First-principles data

| Compound | Case | Method | Remark | Result |
|---|---|---|---|---|
| amorphous HfO2 with 6.7 OH/nm² | reaction O-[C6H11]* + Hf(NMe2)4 → O-Hf(NMe2)3* + [C6H11]NMe2 (Hf(NMe2)4 = tetrakis(dimethylamido)hafnium) at a full inhibitor layer of 3-hexyne (bound by hexyne + H* → C6H11*; 2.5 per nm²), less one molecule per cell,, lateral cell area: 1.19 nm² | optB88-vdW//r²SCAN+rVV10 | not checked against measurements; one patch of a glass that a learned potential made; the separated products may be too high | reaction energy between isolated reactants and isolated products -1.09 eV |
| reaction Si(CH3)2(N(C(CH3)(NCH3))(CH3))* → Me-amd* + Si(CH3)2* on Ru(0001) | Me-amd: N,N'-dimethylacetamidinate | RPBE//rev-vdW-DF2 | not checked against measurements | energy change of the surface reaction, each species adsorbed on its own -0.52 eV |